compound	symmetry	case	method	SOC-corrected G₀W₀ bandgap (HSE06 starting point) [eV]	conduction band edge spin splitting (HSE06+G0W0 with SOC) [eV]	separation between the CBM and the lowest empty d state in spin-orbit-corrected one-shot GW starting from HSE06 [eV]
HgNiO2	R-3m	start: HSE06	spin-polarised G₀W₀@HSE06 (with r2SCAN+U's spin-orbit coupling added)	2.18	0.00	3.03
Fe₃In₂O₆	P1̄	start: HSE06	spin-polarised G₀W₀@HSE06 (with r2SCAN+U's spin-orbit coupling added)	1.73	0.00	2.71
CuMo₂F₈	P2/m	start: HSE06	spin-polarised G₀W₀@HSE06 (with r2SCAN+U's spin-orbit coupling added)	4.67	1.04	0.00
LiFeCr₄S₈	F4̄3m	start: HSE06	spin-polarised G₀W₀@HSE06 (with r2SCAN+U's spin-orbit coupling added)	1.71	1.24	0.00
Ni₃BBrO₈	R3̄m	start: HSE06	spin-polarised G₀W₀@HSE06 (with r2SCAN+U's spin-orbit coupling added)	3.49	0.00	1.70
CuMgMnGaO₄	I4̄	start: HSE06	spin-polarised G₀W₀@HSE06 (with r2SCAN+U's spin-orbit coupling added)	1.79	0.00	3.69
CdInSnMoO6	R3	start: HSE06	spin-polarised G₀W₀@HSE06 (with r2SCAN+U's spin-orbit coupling added)	1.60	0.00	2.00
Ge₂V₃S₆	R3̄	start: HSE06	spin-polarised G₀W₀@HSE06 (with PBEsol+U's spin-orbit coupling added)	2.27	0.00	0.96
CuAlCrO₄	C2/c	start: HSE06	spin-polarised G₀W₀@HSE06 (with r2SCAN+U's spin-orbit coupling added)	3.50	2.20	0.00
FeVO₃	R32	start: HSE06	spin-polarised G₀W₀@HSE06 (with r2SCAN+U's spin-orbit coupling added)	1.42	1.67	0.00
Fe₂GaVO₆	R3	start: HSE06	spin-polarised G₀W₀@HSE06 (with r2SCAN+U's spin-orbit coupling added)	2.22	1.80	0.00
Cu₂MnSnO₄	C2/m	start: HSE06	spin-polarised G₀W₀@HSE06 (with r2SCAN+U's spin-orbit coupling added)	2.39	0.00	2.68
CaMn₂F₆	P3̄m1	start: HSE06	spin-polarised G₀W₀@HSE06 (with r2SCAN+U's spin-orbit coupling added)	8.22	0.00	2.38